| crystal | space group | case | method | result |
|---|---|---|---|---|
| NbWS4 | Cm | - | r2SCAN+D3(BJ) | unit-cell parameter a 12.21 Å; length of lattice vector b 3.255 Å; c-axis lattice parameter 5.650 Å; mass per unit volume 6.062 g cm⁻³; nearest-neighbor distance averaged over all atoms 2.416 Å; lattice angle β of the conventional cell 98.96 degrees |
| W2ZrTa | P2/m | at the lattice parameters of TaNbW2 | AM05 | electronic DOS in a window of about ±0.2 eV centered on the Fermi energy 1.038 states/eV per atom; average Fermi velocity 4.579 10⁵ m/s |
| CoFeB2 | P21/m | - | PBE | calculated Eg 0.0 eV |
| HgSnPb2Te4 | P4/mmm | - | PBEsol | formation enthalpy -0.2 eV/atom |